Computed values

When In2Mg3Li3 (R3m, no. 160) is calculated with DFT (r2SCAN), the D(EF) is 0.21 per eV per atom.

When MnCoIrGa (F-43m) is calculated with DFT (r2SCAN), the Mn 3d contribution to N(EF) in states per eV per Mn atom is 0.29, the Co 3d contribution to N(EF) in states per eV per Co atom is 0.29, the Ir 5d contribution to N(EF) in states per eV per Ir atom is 0.28, the Ga 4s contribution to N(EF) in states per eV per Ga atom is 0.024 and the Ga 4p contribution to N(EF) in states per eV per Ga atom is 0.16.

We ran DFT (r2SCAN) on Al2Mo2V5 (P-1, no. 2) (remark: metallic, and in good metals electrons carry most of the heat) and found that its K/G is 2.72, its longitudinal wave velocity is 6.11 km/s, its S-wave velocity VS is 3.04 km/s, its Debye sound velocity vD is 3.41 km/s, its Debye temperature θD is 419 K and its minimum phonon thermal conductivity is 1.2 W m⁻¹ K⁻¹.

When CrLaC (P4/nmm, no. 129) is calculated with r2SCAN+rVV10, the nearest-neighbour Cr–C distance is 2.11 Å and the nearest-neighbour La–C distance is 2.78 Å.